Formula, Space group, Case, Theory, Remark, Result
gas-phase dissociation LaCl2(OiPr) → LaCl2 + OiPr, -, -, ωB97M-V//ωB97X-D3(BJ), not checked against measurements, bond dissociation energy D_0 5.12 eV
"Ru adatom on RuAl(111) (CsCl-type, Al-terminated)", -, "most stable termination, unreconstructed", r²SCAN, not checked against measurements; uses lower magnetic states in which it wasn't relaxed; this ideal face wouldn't be stable in equilibrium, Vineyard prefactor 3.8 THz; absolute value of the imaginary phonon frequency of the saddle-point configuration 2.0 THz
AlN(101̄0) with NH₂ and H coadsorbed one per site on all first-layer Al and N atoms respectively, -, "band of the rock of CH3 bonded to N (mixed with the rock of CH3 bonded to C; the 2nd highest in wavenumber of 3 such; 5 modes per cell) at the reacting site after the step N-H* + Hf(NEtMe)4 → N-Hf(NEtMe)3* + HNEtMe, A_cell = 0.9 nm²", GGA-PBEsol, not checked against measurements; the product may have lower forms, infrared intensity per cell for polarization perpendicular to the surface 7.6 km/mol
A15 Mo₃Ge, -, -, RPBE + Boltzmann transport, the same calculation in r2SCAN missed its lab check, "electron mean free path λ at 295 K, from the ρλ product and the phonon-limited resistivity 5.71 nm; current-weighted electron mean free path at 295 K 5.91 nm"
clean TiN(100), -, "MoO2Br2 adsorbed on a full inhibitor layer of bis(dimethylamino)dimethylsilane (bound by SiMe2(NMe2)2 → SiC4H12N* + C2H6N*; 1.1 per nm²), at a gas pressure of 10 Pa, in a 1.78 nm² simulation cell", transition-state theory on rev-vdW-DF2//r2SCAN+rVV10, not checked against measurements; with estimated vibrations, "log10 θeq of the intact molecule at 400 °C, neglecting reactions 0.0"
the aqueous equilibrium [NbO(OH)4(H2O)]⁻ + C4H6O6 ⇌ [NbO(C4H4O6)(OH)2]⁻ + 3 H2O, -, "ligand, in any protonation state: L-tartrate", r2SCAN-D4/SMD//B3LYP-D4 with 12 explicit outer waters, "not checked against measurements, and ωB97M-V/SMD's mean absolute error on binding constants is 1.8 log units", log10 equilibrium constant (25 °C) 8.3
platinum monosilicide, "Pnma, no. 62", "unsupported 0.18-nm-thick nanosheet with (010) faces, made, 1 ML thick", r²SCAN, "this method missed its lab check on elements' work functions; as cut, the layer is separate chains rather than a bonded sheet; partly reconstructed from the ideal cut", WF 4.93 eV
SnF₄(001) facet, -, "reaction Sn* + F* + SiCl4(g) → SnCl* + SiFCl3(g) at a top Sn atom (originally bonded to 6 F), A = 1.65 nm² per surface cell", ωB97M-V//r2SCAN+rVV10, not checked against measurements, ligand-uptake reaction energy -0.88 eV
single Ti adatom on a 1-ML pseudomorphic Ti film on Ta(110), -, -, GGA-PBEsol, functionals disagree on its spin; the added element's arrangement is assumed, "adatom–Ti bond length (shortest) at the lowest-barrier diffusion transition state 2.47 Å; adatom z coordinate at the saddle point of the easiest hop, with the clean surface's topmost atom at z = 0 1.96 Å; q_Bader at the saddle point of the easiest hop -0.13 e; unsigned Hirshfeld spin moment of the adatom in the transition state for the easiest hop 1.16 μ_B"
"Nb at the Cu/β-Si₃N₄ coincidence phase boundary, (111) plane of Cu against (0001) plane of β-Si₃N₄", -, "solute replacing Cu, d = 0.2 Å from the interface plane, solute density 1/0.50 nm⁻², coincidence cell 9:1, twist 0°, ε(Si₃N₄) = -0.3%, -0.3%", r²SCAN, "not checked against measurements; an idealized interface, with no sites tried inside the Si3N4", impurity segregation energy with respect to the substitutional position in bulk Cu (negative = attractive) -0.60 eV
isolated neutral Al–Al diatomic system, -, "ΔE = E_pair − ΣE_atom, lowest electronic state identified", scalar-relativistic MP2, not checked against measurements, pair interaction energy at an interatomic distance of 1.4 Å 12.70 eV; pair interaction energy at an interatomic distance of 1.5 Å 8.824 eV; pair interaction energy at an interatomic distance of 1.6 Å 5.837 eV; pair interaction energy at an interatomic distance of 1.8 Å 1.900 eV; pair interaction energy at an interatomic distance of 2 Å -0.142 eV; pair interaction energy at an interatomic distance of 2.2 Å -1.047 eV
conversion of surface-bound MoOF₄ and AlH₂ into surface-bound MoOF₃ and AlH₂F on Mo(110), -, -, RPBE//rev-vdW-DF2, -, "ETS − EIS, with the reactants adsorbed separately as the initial state 0.37 eV"
the aqueous reaction HF + SiH(OH)2(NHSiH3) → SiH3(NH2) + SiHF(OH)2, -, "undissociated molecules at 1 mol/L in pure water, no explicit solvent", r2SCAN-D4/SMD//B3LYP-D4, checked against only a few measurements; the continuum hydrates HF too weakly, ΔrG(25 °C) -76.9 kJ mol⁻¹
the gas-phase dissociative electron attachment e⁻ + BMe2Br → BMeBr⁻ + CH3, -, -, PBE0-D3(BJ)//ωB97X-D3(BJ), not checked against measurements, thermochemical onset at 0 K 3.74 eV
a regular Ga-O bond near the interface of amorphous HfO2 on amorphous InGa3Zn2O8, -, "1.6 Å into the amorphous InGa3Zn2O8 from interface 2, total charge 0, reaction: among the atoms of Ga-O + H2, a step that breaks Ga-O, In-O, In-O, Hf-O, Hf-H and H-H and forms In-H, O-Hf and O-H", HISS, one path at one site in one model; a more direct path may be much lower; the products have a lower arrangement; not checked against measurements, backward barrier 0.28 eV
Ti(C₂H₄)Br₃* on γ-TiAl(110) with Al termination, -, -, r2SCAN+rVV10//rev-vdW-DF2, the same calculation in rev-vdW-DF2 missed its lab check; the slab's lower magnetic state isn't used, "formation energy relative to Ti(s), HBr(g), CH₄(g) and H₂(g) -4.18 eV"
amorphous InGaZnO_x (In/Ga/Zn molar ratio 4/2/3), -, "O atom (bonded to 3 In and 1 Zn at 2.02 to 2.25 Å), pristine structure from quench run 4", HSE06 on r2SCAN geometries, such values missed their lab check; a learned potential made the glass, electric quadrupole coupling constant C_Q of the O-17 nucleus 1.67 MHz
Si-Si bond oxidation by H₂O₂ in water (silicon cluster model Si(SiH₃)₂(OH)-SiH₃), -, "no further explicit waters, etchant at 1 mol/L, one-step oxidation", ωB97M-V/C-PCM//B3LYP-D4, "this method missed its lab check; the change with temperature is unreliable; a closed shell was kept, though an open one is lower; probably too high, as this functional overestimates saddles with a long O-O bond", base-10 logarithm of the per-bond Eyring rate in s⁻¹ at 80 °C and an etchant concentration of 1 mol L⁻¹ -10.6
elemental silicon-I, -, "point defect Osᵢ, spin state with total moment 1 μB for defect charge +1 and 2 μB for defect charge 0", HSE, "such barriers missed their lab check, and real ones can be far lower", "activation barrier for capture of a hole at charge 0, Marcus model 1.18 eV"
gas-phase dissociative ionization e⁻ + GaMe2(NHtBu) → GaMe(NHtBu) + CH3⁺ + 2 e⁻, -, -, ωB97M-V//ωB97X-D3(BJ), not checked against measurements, thermochemical onset at 0 K 13.00 eV
"dried amorphous SiO2, with strained, exposed Si and 1.4 free OH per nm²", -, "reaction GeH4 → GeH3* + H* (with the H going to the surface's O, opening one of the surface's Si-O bonds), 1.45 nm² cell", r2SCAN+rVV10, one patch of a glass that a learned potential made; the slab has a lower form, Bader partial charge on the reacting O atom in the transition-state structure -1.52 e; Bader partial charge on the reacting Si atom in the transition-state structure 3.17 e; Bader partial charge on the reacting Ge atom in the transition-state structure 1.02 e; Bader partial charge on the reacting H atom in the transition-state structure -0.09 e
Rh6/Cu(100), -, "lowest-lying isomer found, unreacted with the support", r2SCAN+rVV10, "this method missed its lab check; a larger cell may hold a lower, longer shape", reaction energy for dissociation into adsorbed fragments of 4 and 2 atoms 1.46 eV
"Ge(111), with one Cl on each top Ge atom", -, "etch step (*Ge)3GeCl + HCl(g) → (*Ge)2GeCl2 + *GeH (HCl breaking the Ge-Ge back bond), 1.25 nm² cell", RPBE//r2SCAN+rVV10, not checked against measurements, binding energy of the reactant on the surface before reaction (negative if bound) 0.05 eV; reaction energy ΔEr from the isolated reactants to the product 2.05 eV
"WSe₂(1L)/In₂S₃(1L) stack (polar In₂S₃, α-In₂Se₃ prototype)", -, "2×2/√3×√3 stacking, 30° rotation, mismatch taken up by the polar layer, its dipole and fourfold-coordinated side facing WSe₂", HSE06 on r2SCAN+rVV10 geometries, not checked against measurements, "valence band maximum relative to the vacuum above (at K in the supercell's folded zone) -5.488 eV; fraction of the VBM state localized on layer 1 from the bottom 0.00 %; fraction of the VBM state localized on layer 2 from the bottom 100 %; conduction band edge Ec at the supercell Γ point with respect to the vacuum above the slab -3.736 eV; layer-resolved CBM weight (layer 1, numbered bottom to top) 95 %; layer-resolved CBM weight (layer 2, numbered bottom to top) 5 %"